Task: estimate the PET-MAD-S 1.6+D3(BJ) (machine-learned potential) result for a two-dimensional crystal of MoS4W (under an in-plane biaxial strain of +3%).
Answer: strain energy Es 29.37 meV/atom and mean in-plane 2D stress (positive = tensile) 4.972 N/m

Task: estimate the r2SCAN meta-GGA result for delta-niobium(III) nitride.
Answer: density of states within about 0.2 eV of the Fermi energy 0.502 states/eV per atom and average band velocity magnitude at EF 8.245 10⁵ m/s

Task: estimate the DFT (PBEsol) result for InLi2LuO4 (I-4m2, No. 119) (remark: doubtful).
Answer: E_form -2.37 eV/atom

Task: estimate the vdW-DF-cx result for CaGeH2O4 (I-42d, No. 122).
Answer: directionally averaged hole effective mass (harmonic mean) 2.658 mₑ

Q: What does DFT (PBE) give for Mn2Os5Si4 (Pbam, No. 55)?
A: The atomic volume is 13.9 Å³ per atom.

Task: estimate the LAK result for AgAuCuSn (F-43m, No. 216).
Answer: calculated band gap 0.00 eV

Q: What does PBEsol+U give for lanthanum orthochromite (Pnma, No. 62) (magnetic moments reversed on every other (001) plane)?
A: The net magnetic moment μ is 0.00 μB/atom.

Task: estimate the DFT (PBEsol) result for half-Heusler titanium nickel stannide.
Answer: E_form -0.59 eV/atom

Task: estimate the PBE+U result for Ag2MnSiO4 (Pmn21).
Answer: highest spin moment of any atom 4.590 Bohr magnetons

Q: What does PBEsol+D3 give for LiAgCO3 (P1) (P1 order with 50% unlike pairs) (remark: doubtful: it relaxed to a cell whose proportions differ from the given one's by over 8%)?
A: The atomic volume is 11.0 Å³ per atom.

Q: What does DFT (PBE) give for GeN4Si2 (Pm, No. 6) (uniaxial strain ∥ [001]: -2%)?
A: The directionally averaged hole effective mass (harmonic mean) is 1.186 mₑ, the strain energy Es is 3.840 meV/atom and the uniaxial tensile stress (negative in compression) is -5.033 GPa.

Task: estimate the DFT (PBEsol) result for LiMg6MnO8 (P4/mmm, No. 123) ((100) plane strained biaxially by +2%).
Answer: calculated band gap 0.00 eV

Task: estimate the PET-MAD-S 1.6 (machine-learned potential) result for CdHgMgSe3 (P3m1, No. 156).
Answer: compression modulus 48 GPa

Task: estimate the HSE06@PBE result for hexagonal boron nitride ((0001) plane strained biaxially by -3%).
Answer: calculated band gap 5.09 eV
As measured, unstrained BN (hexagonal (α-BN), P63/mmc) has a band gap of 6.0 eV (approximate).

Q: What does MACE-MPA-0 (machine-learned potential) give for Al3CdGaO8Zn (R3m, No. 160) ((0001) plane strained biaxially by +0.75%)?
A: The strain energy Es is 1.280 meV/atom and the mean in-plane stress (negative in compression) is 2.515 GPa.

Q: What does WC+SOC give for a two-dimensional crystal of moly disulfide (under an in-plane biaxial strain of +2.4%)?
A: The directionally averaged hole effective mass (harmonic mean) is 1.751 mₑ.

Q: What does DFT-LDA give for Mg3Cd4HgS8 (Pm) (on the lattice of Mg3Cd4HgSe8)?
A: The mean nearest-neighbor separation is 2.572 angstrom and the S-site bond length averaged over the 4 nearest neighbours is 2.589 angstrom.

Q: What does DFT (PBE) give for Ni7Zn5B3 (Pmma)?
A: The highest spin moment of any atom is 0.000 Bohr magnetons.

Task: estimate the DFT (PBEsol) result for Al6Co2RhRu3 (Cm, No. 8) ((001) plane strained biaxially by -2.4%).
Answer: maximum first-shell bond length around cobalt 2.538 angstrom and relative change in the (001) interplanar spacing 1.581 %

Q: What does PET-OMat-S (machine-learned potential) give for Ta3Nb2C5 (C2/m)?
A: The minimum optical phonon frequency ω_min at the Γ point (imaginary modes negative) is 101.4 1/cm.

Q: What does MACE-MPA-0 (machine-learned potential) give for dinickel germanide (P63/mmc, No. 194) (under 3 GPa)?
A: The atomic volume is 11.7 Å³ per atom.

Q: What does DFT (PBEsol) give for CoCuTi (Imma, No. 74)?
A: The atomic volume is 12.3 Å³ per atom.

Task: estimate the optB88-vdW result for BaSrF4 (R-3m).
Answer: minimum optical phonon frequency ω_min at the Γ point (imaginary modes negative) 80.23 1/cm

Q: What does DFT (PBEsol) give for YAl3Ga2N6 (P3m1)?
A: The calculated band gap is 0.56 eV.

Task: estimate the DFT-LDA result for Na2AlBC2 (P-6m2) (remark: doubtful).
Answer: minimum optical phonon frequency ω_min at the Γ point (imaginary modes negative) 120.1 1/cm

Q: What does r2SCAN meta-GGA give for NbVMoO8 (Cm) (+2% uniaxial strain along [001])?
A: The lattice parameter a is 19.93 angstrom, the lattice parameter b is 3.721 angstrom, the cell parameter along the c axis is 4.041 angstrom, the mass density is 4.075 g/cm^3, the mean nearest-neighbor separation is 1.776 angstrom and the minimum first-shell distance around V is 1.604 angstrom.

Q: What does PBE0 give for AlGaInN3 (P3m1, No. 156)?
A: The calculated band gap is 2.67 eV.

Task: estimate the r2SCAN meta-GGA result for Ga2NP (Cm, No. 8) (remark: doubtful: it includes the strain energy of another functional's geometry).
Answer: E_form -0.30 eV/atom

Q: What does DFT (PBEsol) give for Mg3O4Zn (Pm-3m, No. 221)?
A: The isotropic shear modulus μ (Hill approximation) is 111.5 GPa, the Young's modulus E in the Hill approximation is 273.8 GPa, the relative total energy (P4/mmm phase taken as zero) is -2.48 meV/atom, the Poisson's ratio (Hill) is 0.228 and the polycrystalline longitudinal sound velocity is 8.438 km s⁻¹.

Q: What does HSE06 hybrid DFT give for a two-dimensional crystal of GeSb4Se8Sn (remark: doubtful: the step to a band edge, which was taken from another method's bands, may not hold here)?
A: The electron affinity χ is 5.33 eV.

Q: What does MACE-MPA-0 (machine-learned potential) give for GaAlP2 (Cm) (+2% biaxial strain in the (010) plane)?
A: The strain energy Es is 8.832 meV/atom and the mean in-plane stress (negative in compression) is 3.382 GPa.

Q: What does DFT (PBEsol) give for germanium carbide (P3m1, No. 156) (-4.5% (0001) biaxial strain, out-of-plane dimension fixed)?
A: The directionally averaged hole effective mass (harmonic mean) is 0.491 mₑ, the strain energy Es is 84.51 meV/atom and the mean in-plane stress (negative in compression) is -27.98 GPa.